Calculated properties

Q: What does r²SCAN+rVV10 give for AgHg₂InSe₄ [Cm, no. 8]?
A: The bulk modulus is 45 GPa.

Task: estimate the r²SCAN, with independent particles result for Sc₃CoGe₃ [C2/m, no. 12].
Answer: film's extinction coefficient k at 365 nm 2.25 and film's refractive index n at 365 nm 2.73

Task: estimate the r²SCAN result for Zr₃S₄(010) [Cmmm, no. 65].
Answer: surface energy 0.61 J/m2

Task: estimate the AMSET without the carriers' screening of phonons (r²SCAN's bands fitted to HSE06's, with spin-orbit coupling) result for alpha-GeSe [Pnma].
Answer: Seebeck coefficient with 10¹⁹ holes per cm³ at 900 K by AMSET 481 μV/K, rate at which polar phonons scatter holes in the pure crystal at 900 K 174.6 per ps and share of polar phonons in the pure crystal's scattering of holes at 900 K 82 %

Task: estimate the r²SCAN result for Ir₃Zn₅ [Cmmm, no. 65].
Answer: volume 13.6 Å³/atom

Task: estimate the r²SCAN, from the Fermi surface result for Zr₄NbZn₃ [P4/mmm, no. 123].
Answer: mean plasma frequency 3.70 eV

Task: estimate the r²SCAN result for the (221) surface of Nb3P [Pm-3n].
Answer: work function 3.65 eV

Q: What does r²SCAN give for Zr₅Si₂Sb₂ [Cmce, no. 64]?
A: The bulk modulus is 119 GPa.